Calculated properties

[DFT (PBEsol)] TaWMo2N4 in P3m1, neutral C(i) center, supercell size: 32 atoms, reference: pure elements: defect formation energy = 4.3 eV
[MACE-MPA-0+D3(BJ) (machine-learned potential)] Sb2SeSTe in P2/m, Pb(Sb) center (next to 2 S, 1 Se and 3 Te), 1 in every 16 substituted: substitution energy = -0.5 eV
[DFT (PBEsol)] ordered Sb2Se0.5Te2.5, neutral V(Sb) center (next to 1 Se and 5 Te) in a sheet, cell size N_atoms = 20 (remark: doubtful): workfunction = 5.1 eV
[PET-OMat-S+D3(BJ) (machine-learned potential)] HfZr2S6 in C2/m: ΔH_f = -1.7 eV atom⁻¹